Computed values

DD-r2SCAN run on zinc-blende SiGe (space group F-43m), vacancy of Si next to interstitial H, an ordered alloy, in its lowest form at each charge (remark: not checked against measurements) finished: charge-state +1 relaxation volume, Fermi level pinned to the valence band edge = -2.4 Å³, relaxation volume ΔV_rel of the +1 charge state, Fermi energy at the conduction band edge = -5.0 Å³, biaxial strain coefficient of the formation energy ((001) plane, tensile strain positive) in charge state +1, Fermi energy at the valence-band maximum = 17 meV/%, strain derivative of the defect formation energy for uniaxial stress along [110] (tensile strain positive), charge state +1, E_F at the VBM, minimum over defect orientations = -40 meV/%, max ∂E_form/∂ε for [110] uniaxial stress, tension positive, maximum taken over orientations, charge state q = +1, ε_F = VBM = 56 meV/%
r2SCAN+rVV10//rev-vdW-DF2 run on dissociation of Mo(NH3)F4* into MoF4* and NH3* on Mo/N-terminated β-Mo2N(001) (remark: the same calculation in rev-vdW-DF2 missed its lab check; may include the slab's own magnetism; the barrier may be too low, as DFT didn't follow the whole path) finished: energy barrier for the surface reaction from the adsorbed initial state = 1.10 eV
PBEsol on r2SCAN+rVV10 geometries run on MFM capacitor at V = 0 (film: Pca21 ZrO2 (001), both electrodes: WN (0001) with N termination), 8 cation layers thick, NiAs-type WN strained to match the film, abrupt interfaces, single domain, polarization referenced to cubic fluorite (remark: the same calculation in HSE06 missed its lab check; the electrode is strained by up to 6.8%; an electrode reconstructed) finished: electron Schottky barrier height with polarization pointing away from the interface = 1.08 eV, Schottky barrier for electrons Φ_Bn (P toward the contact) = 2.61 eV, E_F − E_V at the interface that the polarisation points away from = 2.80 eV, p-type SBH (polarization into the interface) = 1.27 eV
RPBE//rev-vdW-DF2 run on reaction AlH(hfac)* → AlH* + hfac* on Al-terminated θ-CuAl2(001), hfac: hexafluoroacetylacetonate (remark: this method puts whole depositions too far uphill; the surface itself rearranges) finished: ΔE of reaction with adsorbates at infinite separation = 0.12 eV